DFT results

According to PET-MAD-S 1.6 (machine-learned potential), tetragonal ordered Ba0.5Sr0.5F2 (P4/nmm) has a V/N of 17.9 Å3/atom.
According to LDA, the (001) surface of AgAl5 (P2/m) (13.9 Å film) has a DOS near EF (about ±0.2 eV) of 0.428 states/eV per atom.
According to PBEsol, a (100)-oriented surface of orthorhombic ordered W0.5Mo0.5 (Cmmm) (9.5 Å thick) has a work function Φ of 4.13 eV.
According to HSE06@PBE, a (010)-oriented surface of monoclinic ordered GeS0.5Te0.5 (Cm) (4.0 Å thick) has a theoretical bandgap of 1.68 eV.
According to LDA, Cd substituting for Li in Li6CaCl8 (Fm-3m) (1 in 12) has a theoretical largest Eg near the Fermi energy of 3.630 eV and a theoretical highest occupied to lowest unoccupied eigenvalue gap of 0.000 eV.
According to r2SCAN, a neutral vanadium-on-silicon antisite defect in cubic CoSiV (F-43m) (24-atom supercell, elemental reference states) (remark: doubtful: it includes the strain energy of another functional's geometry) has a formation energy E_f of 3.72 eV.
At the PBE+D3(BJ) level, CaMg2Bi2 (P-3m1) shows a theoretical largest Eg near the Fermi energy of 0.590 eV and a theoretical highest occupied to lowest unoccupied eigenvalue gap of 0.590 eV.
At the MACE-MPA-0 (machine-learned potential) level, a (11-20)-oriented surface of trigonal PtTe2 (P-3m1) (8.1 Å thick) shows a surface energy γ of 0.67 J/m^2.
According to EAM (force field), a (110)-oriented surface of MoSi2-type AlAu2 (9.4 Å thick) has a surface energy γ of 0.91 J/m^2.
According to r2SCAN, a neutral vacant oxygen site (4-fold site) in orthorhombic FeNa2O4 (Cmcm) (supercell of 28 atoms) has a total spin magnetic moment of the cell of 8 Bohr magnetons and a maximum local spin moment of 1.544 Bohr magnetons.
According to PBEsol, a (110)-oriented surface of tetragonal Pb4Se5Sn (I4/mmm) (6.1 Å thick) has a surface energy γ of 0.19 J/m^2.
At the r2SCAN level, a neutral vacant niobium site in orthorhombic NbPS (Immm) (supercell of 30 atoms) shows a DOS near EF (about ±0.4 eV) of 0.259 states/eV per atom.